Computed values

cubic Ti4Rh4AsP3 (space group P-43m); SOGGA; formation energy per atom: -0.97 eV atom⁻¹
monoclinic FePt2Pd6 (space group C2/m); MACE-MPA-0 (machine-learned potential); formation energy per atom: -0.07 eV atom⁻¹
cubic LiMg2La (space group Fm-3m); SevenNet-0 (machine-learned potential); formation energy per atom: -0.02 eV atom⁻¹
triclinic NaSeO4 (space group P-1); MACE-MPA-0 (machine-learned potential); formation energy per atom: -1.07 eV atom⁻¹
trigonal AgCuBrI (space group P3m1); TM (remark: doubtful: it includes the strain energy of another functional's geometry); formation energy per atom: -0.23 eV atom⁻¹
orthorhombic WMoRuCu (space group Pmm2); DFT-HSE06 (remark: doubtful: it includes the strain energy of another functional's geometry); formation energy per atom: 0.23 eV atom⁻¹
Li2TlICl2 (space group I-42m); PET-MAD-S 1.6 (machine-learned potential); formation energy per atom: -1.62 eV atom⁻¹
monoclinic BaHfS4 (space group C2/c); AM05 (remark: doubtful: it includes the strain energy of another functional's geometry); formation energy per atom: -1.36 eV atom⁻¹
orthorhombic Mg3ZnSTeSe2 (space group Amm2); DFT-r2SCAN; formation energy per atom: -1.17 eV atom⁻¹
ZrTl6 (space group Fm-3m); DFT (LDA); formation energy per atom: 0.03 eV atom⁻¹
rhombohedral Ta5W2 (space group R-3m); DFT-HSE06; formation energy per atom: -0.07 eV atom⁻¹
orthorhombic Cs2Na2ZrSe4 (space group C222); DFT-PBEsol; formation energy per atom: -1.23 eV atom⁻¹